Calculated properties

transition-state theory on RPBE//r2SCAN+rVV10 predicts that the reaction SiH4(g) + Cl* → SiH3* + HCl(g) (exchange with a surface group; the two bonds swap partners) at a surface Sn atom next to Ge on (2×1) phase of Cl-covered Ge(001) (periodic surface cell, 2.56 nm²) (remark: not checked against measurements) has a log10 of the reaction rate per free site in s⁻¹ from the gas at 1 Torr and 300 °C of -16.2, a log10 of the reaction rate per free site in s⁻¹ from the gas at 1 Torr and 400 °C of -13.3 and a log10 of the reaction rate per free site in s⁻¹ from the gas at 1 Torr and 500 °C of -11.1.
HSE06 on r2SCAN+rVV10 geometries predicts that tetragonal P42/nmc Hf0.5Zr0.5O2 with C occupying 3.12% of anion sites and compensating V_O on 3.12% of O sites (fully relaxed Hf16Zr16C2O60 supercell, one special quasi-random structure) (remark: not checked against measurements) has a highest occupied state relative to that of the ferroelectric Pca2_1 phase (anion alignment) of -0.05 eV and an anion-aligned conduction band edge, with the polar Pca21 phase's conduction band edge as zero of 0.55 eV.
binary-encounter-Bethe (BEB) theory on G0W0 levels//ωB97X-D3(BJ) predicts that gaseous Sb4 (name: tetraantimony) (remark: not checked against measurements) has a k_iz (Maxwellian, T_e = 2 eV) of 2.9e-15 m³/s, a k_iz (Maxwellian, T_e = 3 eV) of 1.6e-14 m³/s, a k_iz (Maxwellian, T_e = 5 eV) of 7e-14 m³/s and a k_iz (Maxwellian, T_e = 10 eV) of 2.5e-13 m³/s.
r2SCAN ΔSCF on HSE06 geometries gives an O atom (bonded to 3 Si at 1.69 to 1.78 Å; 4.2 Å from the defect's centre; 6.3 Å into the amorphous SiO2 from the other interface) at an O vacancy (charge +2; 3.0 Å into the amorphous SiO2 from the interface) in a stack of o-phase Hf0.5Zr0.5O2(100) on an amorphous SiO2 layer (remark: atoms' shifts narrowly missed their lab check; one small model of the interface; the alloy is an ordered stand-in; includes this model's interface dipole) an O 1s XPS shift relative to the mean line of pristine orthorhombic Hf0.5Zr0.5O2 of 5.07 eV.